Computed values

According to HSE, As on Ga's site with added H near the interface of Al2O3 on cation-terminated In0.5Ga0.5As(001) (distance into In0.5Ga0.5As from interface 1: 0.6 Å (upper cation-terminated (001) face of In0.5Ga0.5As, Al2O3 overlayer)) (remark: one site in one model; the passivant doesn't stay bonded at the defect; this method missed its lab check) has a Fermi-contact term A_iso for As-75, atom of highest spin density, q = 0 of 135.1 MHz.